Simulation summary

At the DD-PBE0 on HSE06 geometries level, Co on Si's site in diamond cubic Si (Fd-3m) (charge -2, spin 3/2, about Td symmetry, nucleus: Si with 1 Co at 2.31 Å and 3 Si at 2.34 to 2.35 Å, 2.31 Å from the atom with the most spin, mean of 4 alike) (remark: sensitive to the k-mesh) shows a Voronoi spin population of the atom of 0.102 electrons.
According to PBEsol on HSE06 geometries, a F–Al defect pair (F_O–Al_Si) in alpha-quartz SiO2 (charge -1, spin 1/2, about C1 symmetry, nucleus: F with 1 Al at 1.76 Å, part of the defect, 2.08 Å from the atom with the most spin) (remark: this charge is never the stable one) has a Voronoi spin population of the atom of 0.142 electrons.
According to HSE, N on O's site in monoclinic HfO2 (P21/c) (charge 0, spin 1/2, on the O site with 3 Hf at a mean 2.08 Å, about C1 symmetry, nucleus: Hf with 6 O at 2.03 to 2.25 Å and 1 N at 2.18 Å, 2.18 Å from the atom with the most spin) (remark: this charge is never the stable one) has a Voronoi spin population of the atom of -0.005 electrons, a s-orbital spin population in the atom's PAW sphere of -0.001 electrons, a site-projected net spin of p character (PAW sphere) of -0.001 electrons and a N_d↑ − N_d↓ in the atom's PAW sphere of -0.008 electrons.
According to HSE, substitutional Mn on the Si site in β-Si3N4 (charge 0, spin 3/2, about Cs symmetry, nucleus: Si with 4 N at 1.73 to 1.75 Å, 3.1 Å from the atom with the most spin, mean of 2 alike) has a Voronoi spin population of the atom of 0.008 electrons, a s-orbital spin population in the atom's PAW sphere of 0.003 electrons, a site-projected net spin of p character (PAW sphere) of 0.005 electrons and a N_d↑ − N_d↓ in the atom's PAW sphere of 0.001 electrons.
According to PBEsol on HSE06 geometries, a vacancy–C defect pair (V_Si–C_Si) in zinc-blende SiGe (an ordered alloy, charge +1, spin 1/2, about Cs symmetry, nucleus: Si with 4 Ge at 2.40 to 2.42 Å, 6.33 Å from the atom with the most spin) (remark: sensitive to the k-mesh) has a Voronoi spin population of the atom of 0.029 electrons.
At the DD-PBE0 on HSE06 geometries level, a silicon–carbon divacancy (V_Si–V_C) in 4H-SiC (4H polytype, charge 0, spin 1, on the hexagonal site of Si and the quasi-cubic site of C, about Cs symmetry, nucleus: Si with 4 C at 1.83 to 1.91 Å, 1.83 Å from the atom with the most spin, mean of 2 alike, the 2nd highest in isotropic coupling's size of 3 such) (remark: the ground state is unsure) shows a Voronoi spin population of the atom of 0.004 electrons.
According to PBEsol on HSE06 geometries, substitutional Au on the Ga site in InGaZnO4 (P2/m) (Ga and Zn ordered in rows, charge +1, spin 1/2, about Cs symmetry, nucleus: Zn with 4 O at 1.95 to 2.00 Å, 2.0 Å from the atom with the most spin, mean of 2 alike) has a Voronoi spin population of the atom of 0.020 electrons.